{"compound": "SiF4 adsorbed on Ru(0001), with a quarter layer of O in hcp hollows (2×2)", "system": "coverage 0.99 per nm², intact", "method": "rev-vdW-DF2", "remark": "not checked against measurements", "adsorption energy (negative if bound) [eV]": -0.28}